Computed values

[PBEsol] YScSi2O7 [C2, no. 5], (010)-plane biaxial strain: +2% (remark: doubtful): strain energy = 7.750 meV atom⁻¹
[PBEsol] YGaAl4N6 [Cm, no. 8], (100)-plane biaxial strain: +1.5%: strain energy = 4.658 meV atom⁻¹, mean in-plane stress σ∥ (positive = tensile) = 4.264 GPa
[GFN1-xTB (tight binding)] 3C-SiC [F-43m], +2% biaxial strain in the (111) plane, other dimensions held: strain energy = 14.18 meV atom⁻¹, mean in-plane stress σ∥ (positive = tensile) = 9.652 GPa
[PBEsol] RuFe3Si4 [R3, no. 146], (0001)-plane biaxial strain: -0.5%: strain energy = 0.873 meV atom⁻¹, mean in-plane stress σ∥ (positive = tensile) = -2.393 GPa
[r2SCAN+D3(BJ)] zinc-blende cadmium(II) telluride [F-43m, no. 216], +1% strain along [111], no Poisson relaxation: strain energy = 0.581 meV atom⁻¹, applied uniaxial stress (σ > 0 for tension) = 0.696 GPa
[PET-MAD-S 1.6 (machine-learned potential)] BaGe (barium monogermanide) [Cmcm, no. 63], uniaxial strain ∥ [100]: -1%: strain energy = 0.764 meV atom⁻¹, applied uniaxial stress (σ > 0 for tension) = -0.702 GPa
[PBE] Hf3ZrO8 [I-42m, no. 121], (001) plane strained biaxially by +2%, remaining dimensions unchanged: strain energy = 15.23 meV atom⁻¹, mean in-plane stress σ∥ (positive = tensile) = 10.75 GPa
[Stillinger-Weber (force field)] Hg2Zn3SeTe4 [Imm2, no. 44], (001)-plane biaxial strain: +1.5%: strain energy = 2.466 meV atom⁻¹, mean in-plane stress σ∥ (positive = tensile) = 0.915 GPa
[LDA] Sn2SeTe [P4/mmm], +2.25% biaxial strain in the (100) plane: strain energy = 8.896 meV atom⁻¹, mean in-plane stress σ∥ (positive = tensile) = 2.196 GPa
[CHGNet 0.3.0 (machine-learned potential)] Al2PSb [P3m1, no. 156], uniaxial strain ∥ [11-20]: -2%: strain energy = 1.247 meV atom⁻¹, applied uniaxial stress (σ > 0 for tension) = -0.769 GPa
[MACE-MPA-0 (machine-learned potential)] Hf2Ni3Si4 [Cmce, no. 64], (001)-plane biaxial strain: +1%: strain energy = 2.654 meV atom⁻¹, mean in-plane stress σ∥ (positive = tensile) = 3.089 GPa
[MACE-MPA-0 (machine-learned potential)] galena (lead monosulfide), (001) plane strained biaxially by +2.25%, remaining dimensions unchanged: strain energy = 10.32 meV atom⁻¹, mean in-plane stress σ∥ (positive = tensile) = 2.513 GPa
[GFN1-xTB (tight binding)] BiTe [Fm-3m], +1.5% biaxial strain in the (110) plane, other dimensions held: strain energy = 8.749 meV atom⁻¹, mean in-plane stress σ∥ (positive = tensile) = 2.842 GPa
[r2SCAN] indium(II) telluride-I, +4.5% [001]/[100] shear strain: strain energy = 2.837 meV atom⁻¹, shear stress τ = 0.607 GPa
[non-SCC DFTB (tight binding)] SiO2 (silicon(IV) oxide) [Ima2, no. 46], +3% [001]/[100] shear strain: strain energy = 1.013 meV atom⁻¹, shear stress τ = 0.645 GPa
[PBE] Sn2S3Se [Ima2, no. 46], (001)-plane biaxial strain: -1%: strain energy = 1.517 meV atom⁻¹, mean in-plane stress σ∥ (positive = tensile) = -0.827 GPa